PBEsol+DMFT gives BiMnSe3 (space group P2_1/m) a calculated band gap Eg of 0.00 eV.
HSE gives MoPd5CuAg (space group Fmm2) a calculated band gap Eg of 0.00 eV.
HSE predicts that LiLaSn2 (space group Cmcm) has a calculated band gap Eg of 0.00 eV.
MS0 predicts that a (11-20) film of Zr2Zn2GaAl (about 8 Å thick) has a calculated band gap Eg of 0.00 eV.
HSE12s predicts that α-Mg2C3 has a calculated band gap Eg of 2.41 eV.
HSE12s gives the Sc2O(1 0 0) surface (space group I4_1/amd) (10.9-Å-thick slab) a calculated band gap Eg of 0.00 eV.
DFT-LDA gives a (101)-oriented slab of Rh5Zn (≈10-Å-thick layer, film plane {331} in the underlying cubic frame, outermost Rh exchanged for Pt) a calculated band gap Eg of 0.00 eV.
HSE gives the fluorite CaF2(3 1 1) surface (6.5-Å-thick slab) a calculated band gap Eg of 8.09 eV. As measured, bulk CaF2 (Fm-3m) has a band gap of 12.0 eV (approximate value).
AM05 predicts that Sc6As2SeS (space group Pm) has a calculated band gap Eg of 0.00 eV.
HSE gives Mo2Cr (space group P-3m1) a calculated band gap Eg of 0.00 eV.
r²SCAN predicts that DyCuOSe (space group P4/nmm) (remark: not the ground state) has a calculated band gap Eg of 0.00 eV.
HISS predicts that the AgZn2AlSe4(1 0 0) surface (space group I-42m) (5.8-Å-thick slab) has a calculated band gap Eg of 2.61 eV.
r²SCAN gives the (10-10) surface of Cu5Si (space group P-62m) (7.6 Å film) a calculated band gap Eg of 0.00 eV.
PBEsol+DMFT predicts that the CoNi4Cu(1 0 1) surface (space group P4/mmm) (4.8-Å-thick slab) has a calculated band gap Eg of 0.00 eV.
HISS predicts that the SrCaAg(1 1 0) surface (space group C2/m) (16.1-Å-thick slab) has a calculated band gap Eg of 0.00 eV.
HSE gives the Ba2MgS2I2(1 0 0) surface (space group I4/mmm) (7.4-Å-thick slab) a calculated band gap Eg of 2.63 eV.
HSE predicts that the Pt2AuTe3(0001) surface (space group P-3m1) (10.2-Å-thick slab) has a calculated band gap Eg of 0.00 eV.
optB88-vdW predicts that Nb3Ni (space group Pm-3n) has a calculated band gap Eg of 0.00 eV.
HSE gives the La2SbTe3(1 0 0) surface (space group P4/nmm) (6.6-Å-thick slab) a calculated band gap Eg of 0.00 eV.
rev-vdW-DF2 gives an atomically thin sheet of NbMoS4 (space group Cm) (2L) a calculated band gap Eg of 0.00 eV.
HSE predicts that the KLaSSe(11-20) surface (space group R3m) (6.5-Å-thick slab) has a calculated band gap Eg of 2.61 eV.
GGA-PBEsol gives Sr4Zn4Bi3AsF4 (space group I4mm) a calculated band gap Eg of 0.00 eV.
sX-LDA predicts that the (100) surface of InGaPSb (space group Pmm2) (18.9 Å film) has a calculated band gap Eg of 0.55 eV.
GGA-PBEsol predicts that a (110)-oriented slab of Ba2Pt3 (approx. thickness 7 Å, Ag instead of the outermost Pt) has a calculated band gap Eg of 0.00 eV.
HSE gives the Ni5In(1 0 0) surface (space group Cmmm) (7.3-Å-thick slab) a calculated band gap Eg of 0.00 eV.
r²SCAN gives Sc4P2SbAsO16 (space group Immm) a calculated band gap Eg of 1.54 eV.
HSE predicts that the Ca2ScO3(0 0 1) surface (space group Immm) (9.9-Å-thick slab) has a calculated band gap Eg of 0.00 eV.
r²SCAN predicts that the Ca3Cu2Al7(1 0 0) surface (space group C2/m) (4.5-Å-thick slab) has a calculated band gap Eg of 0.00 eV.
HSE predicts that the orthorhombic-II HfO2(0 1 0) surface (9.9-Å-thick slab) has a calculated band gap Eg of 5.42 eV. When bulk HfO2 (phase not stated) is measured, the band gap is 5.68 eV (approximate value).
DFT-LDA gives SiO2 (space group P212121) a calculated band gap Eg of 5.84 eV. Experimentally, SiO2 (amorphous, fused silica) has a band gap of 9.0 eV (298 K).
HISS predicts that a (010)-oriented slab of Sc2PtPdGa4 (thickness t ≈ 8 Å (ordered-cell indices), In substitution at the outermost Ga sites) has a calculated band gap Eg of 0.00 eV.
HISS gives Mg3TiNi4 (space group P4/mmm) a calculated band gap Eg of 0.00 eV.